{"formula": "Ni3PSn2Cl", "sg": "R3m, No. 160", "case": "uniaxial strain ∥ [11-20]: -1%", "xc": "vdW-DF-C09", "mean density of states in a window of roughly ±0.2 eV centred on EF [states/eV per atom]": 0.506}
{"formula": "Bi2FeAlO6", "sg": "R3, No. 146", "xc": "DFT-LDA", "largest on-site spin moment [μB]": 4.087}
{"formula": "ScGe2SbTe5", "sg": "P3m1", "xc": "r2SCAN+rVV10", "average volume per atom [Å3/atom]": 29}
{"formula": "MgZnHgTe3", "sg": "Imm2, No. 44", "xc": "r2SCAN meta-GGA", "hole effective mass (harmonic mean over directions) [m₀]": 0.245}
{"formula": "GaAl3N4", "sg": "P-43m", "xc": "DFT-LDA", "remark": "without LO-TO splitting", "highest-frequency Γ mode without LO–TO splitting [1/cm]": 718}
{"formula": "Ti5RuAlC3", "sg": "R3m, No. 160", "xc": "DFT-LDA", "ΔHf [eV atom⁻¹]": -0.8}
{"formula": "Cd2TeSe", "sg": "P4/mmm", "xc": "revPBE", "calculated electronic band gap [eV]": 0.0}
{"formula": "NaSrNi2F7", "sg": "Imma, No. 74", "xc": "PBE+U", "net spin moment [μB per atom]": 0.0}